At the rev-vdW-DF2 level, the band of the Si-O stretch of OH bonded to Si (the higher in wavenumber of 2 such; one mode per cell) at the reacting site after the step O-H* + Hf(MeCp)2Me(OMe) → O-Hf(MeCp)Me(OMe)* + MeCpH on hydroxylated (101) face of α-cristobalite SiO2 with 4.9 OH nm⁻² present as single silanols (cell area 1.6 nm²) (remark: the product may have lower forms) shows a mean length of the stretching bonds of 1.628 Å.
According to r2SCAN+rVV10, the band of the symmetric Ge-H stretch of GeH2 bonded to two Ge (one mode per cell) at the reacting site after the step Ge2H6(g) → Ge2H5* + H* (at the two atoms of one dimer (bare Ge and bare Ge)) on Si (001) (2×1 phase, H-capped elsewhere) (cell area 2.4 nm²) (remark: the product may have lower forms) has a mean length of the stretching bonds of 1.533 Å and a Cartesian force constant between the bond's two atoms (along the bond) of 15.6 eV/Å².
According to DFT (PBEsol), the band of the Si-N stretch of NH2 bonded to Si (one mode per cell) at the reacting site after the step N-Hf(NH2)(NMe2)2* + NH3 → N-Hf(NH2)2(NMe2)* + HNMe2 (earlier: Hf(NMe2)4 binds at N-H and loses NMe2 as HNMe2, then NH3 replaces the grafted group's NMe2 with NH2, releasing HNMe2) on β-Si3N4(0001) with 6.0 NH2 and 6.0 NH per nm² (1.5 nm² cell) (remark: another conformer than in r2SCAN+rVV10; the product may have lower forms) has a mean length of the stretching bonds of 1.714 Å.
According to rev-vdW-DF2, the band of the antisymmetric C-H stretch of CH3 bonded to Si (2 modes per cell) at the reacting site after the step SiHMe3 → SiMe3* + H* on pristine Mo(110) (cell area 1.1 nm²) (remark: the product may have lower forms) has a mean length of the stretching bonds of 1.102 Å.